intermetallic Ta5NbW6(001) slab (Immm, no. 71), d_slab = 20.4 Å
functional: r²SCAN
density of states N(E) averaged over approximately EF ± 0.2 eV: 0.782 states/eV per atom

intermetallic Pt5Al(10-10) slab (P-62m, no. 189), d_slab = 16.6 Å
functional: HSE06
density of states N(E) averaged over approximately EF ± 0.2 eV: 0.621 states/eV per atom

intermetallic V6Mo (R-3, no. 148)
functional: SCAN+rVV10
density of states N(E) averaged over approximately EF ± 0.2 eV: 1.411 states/eV per atom

TiNiCuAl (F-43m)
functional: r²SCAN
density of states N(E) averaged over approximately EF ± 0.2 eV: 0.479 states/eV per atom
Fermi velocity averaged over the Fermi surface: 3.307 10⁵ m/s

intermetallic Ba4Mg5La(110) slab (P4/mmm, no. 123), d_slab = 5.9 Å
functional: SOGGA
remark: doubtful
density of states N(E) averaged over approximately EF ± 0.2 eV: 1.271 states/eV per atom

Nb(001) slab (Cccm, no. 66), d_slab = 21.6 Å
functional: HSE06
density of states N(E) averaged over approximately EF ± 0.2 eV: 0.909 states/eV per atom

hafnium vanadium nitride (Hf2VN3) (P-3m1, no. 164), (10-10) surface plane, d_slab = 5.4 Å
functional: r²SCAN
remark: doubtful
density of states N(E) averaged over approximately EF ± 0.2 eV: 0.289 states/eV per atom

calcium vanadium boride (CaVB4) (P6/mmm, no. 191)
functional: HSE06
density of states N(E) averaged over approximately EF ± 0.2 eV: 0.317 states/eV per atom

Zr6AuAg (I4/mmm), (100) surface, 4.5 Å film
functional: r²SCAN
density of states N(E) averaged over approximately EF ± 0.2 eV: 1.089 states/eV per atom

BaMgPdAl (R3m), (11-20) surface, 8.9 Å film
functional: r2SCAN+SOC
density of states N(E) averaged over approximately EF ± 0.2 eV: 0.747 states/eV per atom

intermetallic TaMo10(110) slab (C2/m, no. 12), d_slab = 12.4 Å
functional: PBEsol
density of states N(E) averaged over approximately EF ± 0.2 eV: 0.758 states/eV per atom

intermetallic VIrGa (P-62m, no. 189)
functional: HSE06
density of states N(E) averaged over approximately EF ± 0.2 eV: 0.316 states/eV per atom

intermetallic RhCo5Ni2(100) slab (Pmmn, no. 59), d_slab = 10.1 Å
functional: r²SCAN
density of states N(E) averaged over approximately EF ± 0.2 eV: 0.757 states/eV per atom
degree of spin polarisation around EF: -66.53 %
maximum atom-resolved spin moment: 2.009 Bohr magnetons

scandium silver telluride (Sc6AgTe2) (P-62m, no. 189)
functional: HSE06
density of states N(E) averaged over approximately EF ± 0.2 eV: 0.718 states/eV per atom

CsCl-type TmAu (Pm-3m, no. 221)
functional: PBEsol
density of states N(E) averaged over approximately EF ± 0.2 eV: 4.505 states/eV per atom
Fermi velocity averaged over the Fermi surface: 1.014 10⁵ m/s
degree of spin polarisation around EF: -86.18 %
maximum atom-resolved spin moment: 1.337 Bohr magnetons

intermetallic W2Mo(010) slab (Cmcm, no. 63), d_slab = 13.3 Å
functional: mTASK
density of states N(E) averaged over approximately EF ± 0.2 eV: 0.546 states/eV per atom

yttrium copper phosphide (YCuP) (P-6m2, no. 187), (11-20) surface plane, d_slab = 9.7 Å
functional: HISS
density of states N(E) averaged over approximately EF ± 0.2 eV: 0.475 states/eV per atom

calcium platinum arsenide (Ca2PtAs2) (C2/m, no. 12), (110) surface plane, d_slab = 7.9 Å
functional: r2SCAN-L
density of states N(E) averaged over approximately EF ± 0.2 eV: 0.517 states/eV per atom

RuNi4 (I4/m)
functional: MGGAC
density of states N(E) averaged over approximately EF ± 0.2 eV: 1.334 states/eV per atom

intermetallic Ag6Al(0001) slab (R-3, no. 148), d_slab = 9.3 Å
functional: HISS
density of states N(E) averaged over approximately EF ± 0.2 eV: 0.251 states/eV per atom

α-ZrSi(110) slab, d_slab = 6.6 Å
functional: LDA
density of states N(E) averaged over approximately EF ± 0.2 eV: 0.485 states/eV per atom

intermetallic YScIr(001) slab (Pnma, no. 62), d_slab = 12.8 Å
functional: r2SCAN+SOC
density of states N(E) averaged over approximately EF ± 0.2 eV: 0.854 states/eV per atom

tantalum aluminum silicide (TaAlSi), (0001)-cut slab, ≈11 Å thick, Al → In substitution at the outermost Al sites
functional: HSE06
density of states N(E) averaged over approximately EF ± 0.2 eV: 0.241 states/eV per atom

Hf2CBi(11-20) slab (P63/mmc, no. 194), d_slab = 5.1 Å
functional: r2SCAN+SOC
density of states N(E) averaged over approximately EF ± 0.2 eV: 0.552 states/eV per atom

CrPd4Au4 (I4/mmm), (100) surface, 8.4 Å film
functional: HSE06
remark: not the ground state
density of states N(E) averaged over approximately EF ± 0.2 eV: 0.304 states/eV per atom
degree of spin polarisation around EF: 0.84 %
maximum atom-resolved spin moment: 3.649 Bohr magnetons

intermetallic Mn5ZnGa2(100) slab (I4/mmm, no. 139), d_slab = 7.5 Å
functional: PBEsol
remark: doubtful: the cells may be in different spin or electronic states, so their differences needn't come from the stated change
density of states N(E) averaged over approximately EF ± 0.2 eV: 0.827 states/eV per atom
degree of spin polarisation around EF: -19.35 %

Mg4Ir2GeSi (P-6m2, no. 187)
functional: LDA
density of states N(E) averaged over approximately EF ± 0.2 eV: 0.269 states/eV per atom

tantalum tungsten sulfide (TaWS4) (Pmmn, no. 59), free-standing 2D crystal, 2-layer
functional: HSE06+D3(BJ)
density of states N(E) averaged over approximately EF ± 0.2 eV: 0.268 states/eV per atom

tantalum ruthenium silicide (TaRuSi) (Pnma, no. 62), (010) surface plane, d_slab = 5.8 Å
functional: HSE06
density of states N(E) averaged over approximately EF ± 0.2 eV: 0.619 states/eV per atom

intermetallic IrCo2Pt(11-20) slab (R-3m, no. 166), d_slab = 6.6 Å
functional: SOGGA
density of states N(E) averaged over approximately EF ± 0.2 eV: 1.427 states/eV per atom
degree of spin polarisation around EF: -32.92 %
maximum atom-resolved spin moment: 1.949 Bohr magnetons

La2Ni (C2/m), (110) surface, 14.0 Å film
functional: BLYP
density of states N(E) averaged over approximately EF ± 0.2 eV: 1.284 states/eV per atom

lanthanum platinum selenide (La2PtSe) (P63/mmc, no. 194)
functional: rev-vdW-DF2
density of states N(E) averaged over approximately EF ± 0.2 eV: 0.483 states/eV per atom